Formula & Symmetry & Case & Theory & Remark & Result \\
\hline
gas-phase reaction Co(MeCp)2 + H2 → Co(MeCp)H + MeCpH & - & - & PBE0-D3(BJ) & not checked against measurements; a ground state's spin is unsure & ΔH$_{rxn}$ at 298 K 145.2 kJ mol⁻¹; entropy change of the reaction at 298 K and 1 bar 88 J/(mol K) \\
bixbyite indium oxide & - & W$_{In}$-O$_{i}$ pair, charge +3, on the In site with 6 O at 2.13 to 2.23 Å, atom: W with 7 O at 1.87 to 2.06 Å, part of the defect & r2SCAN ΔSCF & such values missed their lab check, which had only other elements & W 4f core-level shift with respect to W_In in the +3 charge state 0.07 eV; W 4f BE shift due to initial-state effects, relative to the W-on-In defect at q = +3 0.11 eV; core-hole screening contribution to the W 4f binding-energy shift with respect to substitutional W_In with charge +3 -0.04 eV \\
aqueous cleavage of the Si-Si bond of SiH(OH)-SiH2 in the ring SiH(OH)(SiH2)3 (a cluster model of amorphous silicon) by HF2⁻ & - & with 3 extra explicit water molecules and 1 M etchant, via an associative route & B3LYP-D4/C-PCM & this method missed its lab check & increase in Gibbs energy at 25 °C across the pair of points setting the barrier in ωB97M-V 58.4 kJ mol⁻¹ \\
polar orthorhombic (Pca21) ZrO2 with Si on 6.25% of the cation sites, with the dopants filling adjacent cation planes in turn, normal to the polar phase's b axis & - & stress-free, Zr30Si2O64 cell, lowest unconstrained path found for polarization reversal in 32 formula units & HSE06 on r2SCAN+rVV10 geometries & not checked against measurements & ferroelectric switching barrier 53.8 meV per formula unit \\
AlPd & P2$_{1}$3 & C substituting for Pd in an off-center position & r2SCAN & not checked against measurements & relative formation energy of C (most stable site = 0) under extreme Pd-rich conditions, at which a native defect forms at no energy cost 1.96 eV; relative formation energy of C (most stable site = 0) under extreme Al-rich conditions, at which a native defect forms at no energy cost 0.38 eV; relative formation energy of C (most stable site = 0) at chemical potentials midway between the two limits 1.17 eV \\
CH3Cl adsorbed on Co(0001) & - & - & r2SCAN+rVV10//rev-vdW-DF2 & the same calculation in rev-vdW-DF2 missed its lab check & adsorption energy ΔE$_{ads}$ (exothermic negative) -0.56 eV; E$_{form}$ (ref. CH$_{4}$(g), HCl(g), H$_{2}$(g)) 0.38 eV \\
copper dialuminide (CuAl$_{2}$) & I4/mcm & H substituting for Cu in an off-center position & r2SCAN + defect scattering theory & not checked against measurements & Tr(Δρ$_{0}$)/(3c) (c → 0) 4.04 μΩ cm per at.%; specific residual resistivity along the a axis (dilute limit) 4.30 μΩ cm per at.%; Δρ$_{0}$,c per at.% in the dilute limit 3.51 μΩ cm per at.% \\
nickel disilicide (NiSi$_{2}$) & Fm-3m & unsupported (111) film with a thickness of 1.24 nm, made, 12-atomic-layer slab, Si-terminated on both sides, unrelaxed spacing of 0.78 Å to the subsurface Ni layer, ordered F adlayer of 8 atoms/nm² on the top surface & r2SCAN & this method missed its lab check on elements' work functions & (Φ$_{top}$ + Φ$_{bottom}$)/2 5.58 eV \\
an O vacancy near the interface of amorphous Al2O3 on amorphous InGaZnO4 & - & 5.1 Å into the amorphous Al2O3 from interface 2, total charge 0, reaction: the O vacancy + H2 → 2 H on its cations & HISS & one path at one site in one model; not checked against measurements & E$_{TS}$ − E$_{IS}$ 0.69 eV; E$_{a}$,rev 1.92 eV; ΔE = E$_{final}$ − E$_{initial}$ -1.23 eV \\
dissociative electron ionisation of an isolated PO$_{2}$(OH) molecule into PO(OH)⁺, atomic oxygen and 2 outgoing electrons & - & - & B2GP-PLYP-D3(BJ)//ωB97X-D3(BJ) & not checked against measurements & minimum energy thermochemically required for the reaction at 0 K 15.81 eV \\
β-molybdenum disilicide & - & K$_{i}$ & r2SCAN & the guest may have taken a host atom's site; this charge state isn't settled & nearest-neighbour K–Si distance, charge state +1 2.66 Å; nearest-neighbour K–Si distance, charge state -3 2.55 Å \\
interstitial F in amorphous In-Ga-Zn-O with an In:Ga:Zn atomic ratio of 3:2:1 & - & at a site where it rests at charge -1 as a fluoride ion, with F bonded to Ga at 2.04 Å, Zn at 2.22 Å, In at 2.26 Å, Fermi level at the conduction band minimum, against ½F2 & DD-PBE0 & a learned potential made the glass; not checked against measurements; one site in one model & defect formation energy, q = -1 -3.50 eV \\
neutral Sc atom interacting with a neutral I atom in vacuum & - & lowest state found, referenced to the free atoms & scalar-relativistic MP2 & not checked against measurements; less sure, as one determinant describes the pair poorly & interatomic potential at 0.45 Å 2531.5 eV; interatomic potential at 2.4 Å -2.840 eV \\
rutile TiO2 with 2 Sc for Ti and 1 O vacancy in 8 formula units & - & lowest arrangement found, (110) film at +2% biaxial strain, space group Imm2 & DD-PBE0 on r2SCAN+rVV10 geometries & not checked against measurements; for one orientation of the dopants & calculated VBM–CBM gap 3.66 eV \\
the reactant complex of the gas-phase abstraction RhCl(CO)2 + SiH3 → Rh(CO)2 + SiH3Cl & - & doublet & ωB97X-D3(BJ) & - & entropy minus the summed entropies of the isolated reactants, all at 1 bar and 298 K -139.8 J/(mol K); r(Rh–Si) for the extra bond linking the two reactants 2.31 Å; MBO(Rh–Si) for the additional bond between reactants 1 and 2 0.95; q$_{Hirshfeld}$ (first reactant fragment) 0.02 e; total spin population on the atoms of the first reactant 0.95 \\
hydroxylated α-Al$_{2}$O$_{3}$(0001) with 15.3 bridging OH/nm² & - & reaction Ru(dmbd)(CO)3 → Ru(dmbd)(CO)2* + CO (neutral ligand's displacement; dmbd = 2,3-dimethylbutadiene), 1.37 nm² surface cell & rev-vdW-DF2//r2SCAN+rVV10 & not checked against measurements & binding energy before reaction (negative if bound) -0.53 eV; ΔE$_{rxn}$ from the separated reactants to the separated products 0.70 eV; ΔE$_{rxn}$ from the separated reactants to the separated products, at the most favourable site found 0.62 eV; reaction energy ΔE, separated reactants → adsorbed products (before desorption) 0.50 eV; desorption energy of the gaseous product 0.21 eV \\
gaseous YCl3(AsH3) & - & name: (arsine)trichloroyttrium & ωB97M-V//ωB97X-D3(BJ) & an electronic state is unsure & chlorine 3p content of the orbital vacated by vertical electron removal 77 %; arsenic 4p content of the orbital vacated by vertical electron removal 13 %; RMS radius of the orbital vacated by vertical ionization 2.7 Å \\
amorphous indium-zinc oxide (1:5 In:Zn) & - & Zn atom (neighbours O at 1.87, 1.91, 1.98 and 2.01 Å; nearest metal Zn at 2.77 Å; 3.29 Å from the defect) at interstitial H (charge 0; as H on metal; nearest metals Zn at 1.7 Å, Zn at 1.8 Å, Zn at 2.1 Å, Zn at 3.0 Å and Zn at 3.1 Å) & HSE06 on r2SCAN geometries & a learned potential made the glass; the structure isn't a minimum in HSE06; this form is never the stable one in HSE06 & local s spin magnetization inside the PAW sphere -0.002 electrons; p-orbital spin population in the atom's PAW sphere -0.001 electrons; d component of the site-projected spin magnetisation (PAW sphere) 0.006 electrons \\
interstitial H in amorphous In-Ga-Zn-O with an In:Ga:Zn atomic ratio of 4:1:1 & - & realization no. 2 of the 174-atom cell, electron chemical potential at the CBM, atomic reference ½H$_{2}$ & HSE06 (relaxed in HSE06) & a learned potential made the glass; not checked against measurements & min. E$_{f}$ over sites (charge state +1) -1.23 eV; energy of formation at the most favourable site (charge -1, only the hydride included at -1) 0.78 eV \\
dissociation of adsorbed SiH$_{3}$SiHSiH$_{3}$ into adsorbed SiH$_{3}$SiH and SiH$_{3}$ on the Si-terminated Mo$_{3}$Si(110) surface & - & - & r2SCAN+rVV10//rev-vdW-DF2 & the same calculation in rev-vdW-DF2 missed its lab check; an adsorbate has partly split & reaction barrier measured from the adsorbed reactant 0.40 eV \\
dimerized Si$_{0.5}$Ge$_{0.5}$(100)-(2×1) with all dimer atoms singly capped by hydrogen & - & etch step (*Ge)2(*GeH)SiH + H(g) → (*Ge)(*GeH)SiH2 + *Ge• (H• breaking the Si-Ge back bond, from the Si side), at a site with one Si that starts bonded to H at 1.49, Ge at 2.38, Ge at 2.39 and Ge at 2.45 Å, whose 2.39 Å bond breaks, 1.22 nm² cell & r2SCAN+rVV10 & its k-points omit Γ, so the gap may be too wide; one random arrangement of the alloy & E$_{HOMO}$ (slab, before reaction, vs. vacuum) -5.06 eV; position of the slab's lowest empty level prior to reaction, with the vacuum level set to zero -3.38 eV \\
Si(100)-2×1 with the dangling bond of every dimer atom saturated by one Cl & - & etch step (*O)2(*SiCl)SiCl + HCl(g) → (*O)(*SiCl)SiCl2 + *OH (HCl breaking the Si-O back bond; O inserted in two of its back bonds), 1.18 nm² surface cell & HSE06-D3(BJ)//r2SCAN+rVV10 with a CCSD(T) cluster correction & not checked against measurements & binding energy of the reactant to the surface (negative if bound) -0.15 eV; ΔE (separated reactants → product) 0.46 eV \\
reaction Ru(acac)2(CO)2* → Ru(CH3C(O)CHC(CH2)O)(acac)(CO)2* + H* on Ru(0001) precovered with 1.9 acac per nm² & - & 1.59 nm² cell, acac: acetylacetonate & harmonic transition-state theory on r2SCAN+rVV10//rev-vdW-DF2 & the same calculation in rev-vdW-DF2 missed its lab check on clean surfaces' barriers; may be too fast, as any rise to the separated fragments isn't counted & log10 of the rate constant of the forward reaction in s⁻¹ at 200 °C 12.1; log10 of the rate constant of the forward reaction in s⁻¹ at 300 °C 12.2; log10 of the rate constant of the forward reaction in s⁻¹ at 400 °C 12.2 \\
gaseous SeH(iPr) & - & name: hydrido(isopropyl)selenium & ωB97M-V//ωB97X-D3(BJ) & the ion is at best metastable & C 2p component of the MO hosting the attached electron after dissociation of the anion 85 %; H 1s component of the MO hosting the attached electron after dissociation of the anion 12 %; excess-electron orbital RMS radius, dissociated anion 1.4 Å \\